DFT results

Crystal	Symmetry	Functional	Absorption of a small sphere in water (400 to 700 nm) [μm²/μm³]	Absorption of a small sphere in water (700 to 1350 nm) [μm²/μm³]
SnIn6Ba	P4/mmm	r²SCAN	10	3.6
Ga3Ni5Ba	Cmcm	r²SCAN	22	4.9
ZnScY2	Imm2	r²SCAN	20	7.1
Zn2NiY2	C2/m	r²SCAN	23	5.3
AuNiLaSi2	I-4m2	r²SCAN	16	8.3
Bi2Pd3Sb2	C2/m	r²SCAN	17	3.7
Mn2Si	P63/mmc	r²SCAN	17	5.9
AgMgCa4	P4/mmm	r²SCAN	57	4.7
TiAg2Zn4	Cmmm	r²SCAN	10	4.2
BiTi	P4/nmm	r2SCAN+rVV10	13	5.3
In7ZnBa2	P-4m2	r²SCAN	12	5.1
Zn6CaSr2	P6/mmm	r²SCAN	43	4.5
Ti3ZrHf2N6	C2/m	r²SCAN	52	1.7
ScHfCoCu	F-43m	r²SCAN	19	8.1
Ga2MgSc	Cmcm	r²SCAN	14	5.5
Ag2SbSeS2	Cmc21	r2SCAN+rVV10	6.6	4.5
Y2BaSe3	P-3m1	r2SCAN+rVV10	24	25
Al2AgMg3Y3	P-62m	r²SCAN	21	5.3
BiAg2NaO4	P4/nmm	r²SCAN	14	11
BiSn2SrBa	Imm2	r2SCAN+rVV10	14	6.4
Pd8MgSb2	Immm	r²SCAN	21	4.6
InMnPt2	I4/mmm	r²SCAN	17	5.6
Al2Fe9Nb	P4/mmm	r²SCAN	12	3.3
ScTi2Zn6	P6/mmm	r²SCAN	19	5.3